Ga2TeSe, two-dimensional crystal | DFT (PBEsol) | mean 2D Young's modulus 63.64 N/m
In2TeSe, two-dimensional crystal | DFT-LDA | mean 2D Young's modulus 49.16 N/m
cadmium bromide, two-dimensional crystal | r2SCAN meta-GGA | mean 2D Young's modulus 26.13 N/m
cadmium iodide, two-dimensional crystal | DFT-LDA | mean 2D Young's modulus 28.18 N/m